Simulation summary

With MACE-MPA-0 (machine-learned potential), we obtain for Cd₃GeO (Pm3̄m, No. 221) a bulk modulus of 93 GPa.

With DFT (r2SCAN), we obtain for TaB₁₂ (Fm3̄m, No. 225) a bulk modulus of 249 GPa.

Calculations on Al₄CN₂O (I4̄2m, No. 121) with DFT (r2SCAN) yield a bulk modulus of 189 GPa.

Calculations on Sc₄AgNi₂Li (R3̄m, No. 166) with DFT (r2SCAN) yield a bulk modulus of 86 GPa.